When a (010) slab of VSi (Amm2) (6.0 Å thin film) is calculated with revPBE, the work function φ is 3.91 eV.

We ran PBE+D3(BJ) on a 2D form of FeOCl-type TiNI (3L) (remark: doubtful: the k-mesh, or the interpolation on it, may be too coarse) and found that its work function φ is 5.32 eV.

We ran r²SCAN on a (100) slab of NbMo (P2/m) (6.5 Å thin film) and found that its work function φ is 3.76 eV.

We ran GGA-PBE on the (11-20) surface of Ti4Al2CN (P-3m1) (4.5 Å film) and found that its work function φ is 3.73 eV.

We ran GGA-PBEsol on a (010) slab of WMoSi4 (Cmmm) (15.6 Å thin film) and found that its work function φ is 4.49 eV.

When a (110) film of ScVSi4 (about 8 Å thick (on the ordered crystal's own axes), with Mg for the outermost Sc) is calculated with r²SCAN (remark: doubtful: the cells may differ in a second way, such as a distortion that only some of them made, so their differences needn't come from the stated change), the work function φ is 4.38 eV.

When a (311) slab of fluorite-type CoSi2 (Fm-3m) (4.8 Å thin film) is calculated with GGA-PBEsol, the work function φ is 4.77 eV. As measured, CoSi2 (Fm-3m) has a work function of 4.4 eV (approximate mid-value of reported values).

When an As-for-Se substitution (next to 2 Nb and 1 W) in a sheet of NbWS2Se2 (in-plane strain ε_xx = ε_yy = +1.6%, 12.5% As) is calculated with GGA-PBEsol (remark: doubtful), the work function φ is 5.55 eV.